DFT results

* CoNiCu3 [Imm2]: HSE06 hybrid DFT near-Fermi-level density of states (DOS, window half-width ≈ 0.4 eV) 0.274 states/eV per atom, spin polarization near the Fermi level -18.65 %, largest single-site spin moment (m_max) 2.245 μ_B
* Nb6WC2N5 [P1]: r2SCAN meta-GGA near-Fermi-level density of states (DOS, window half-width ≈ 0.4 eV) 0.298 states/eV per atom
* InAlTe3 [R3m], lead replacing aluminum (Pb_{Al}), on 1 of 7 sublattice sites: BEEF-vdW (remark: doubtful: the result may have an error that comes from the set-up or the analysis) near-Fermi-level density of states (DOS, window half-width ≈ 0.4 eV) 0.356 states/eV per atom
* HfCoNiGa [F-43m]: TM near-Fermi-level density of states (DOS, window half-width ≈ 0.4 eV) 0.519 states/eV per atom, spin polarization near the Fermi level -13.55 %, largest single-site spin moment (m_max) 1.245 μ_B
* β′-Mg9Si5, gallium replacing silicon (Ga_{Si}) (site 2 of 3), on 1 of 10 sublattice sites: r2SCAN meta-GGA unit cell dimension a 7.158 Å, lattice parameter c 12.29 Å, mean distance between the dopant and its 7 nearest neighbours 2.785 Å, relative variation of the volume per atom 0.497 %
* Mg4Zn3O7 [Imm2]: MACE-MPA-0+D3(BJ) (machine-learned potential) bulk modulus 170 GPa
* Cs2TaBr6(0001) surface [P-3m1], 12.5-Å-thick slab: HSE06 hybrid DFT calculated bandgap energy 0.00 eV
* ScPdAuZn [F-43m], (110) surface, 13.5 Å film: HISS+SOC work function Φ 4.13 eV
* Ta2WTiC4(100) surface [I-4m2], 6.6-Å-thick slab: r²SCAN+SOC (remark: doubtful: it includes the strain energy of another functional's geometry) γ_surf 1.59 J/m²
* TaN [P-62m], Ru substituting for Ta (6-fold site), 1 in 18: PET-OMat-S (machine-learned potential) ΔE_sub 3.92 eV
* cadmium silicon diphosphide chalcopyrite: GGA-PBEsol elastic stiffness constant C44 54.47 GPa, isotropic Poisson ratio (VRH) 0.290, polycrystalline longitudinal elastic wave velocity vl 5.854 km/s, aggregate shear-wave velocity VS 3.183 km/s, Debye temperature from elastic wave velocities 383.7 K; vs experiment: Debye temperature = 282 K (chalcopyrite)
* VPO5, neutral V vacancy in a sheet, 28-atom cell: HSE12s (remark: doubtful) conduction band minimum below the vacuum level 7.12 eV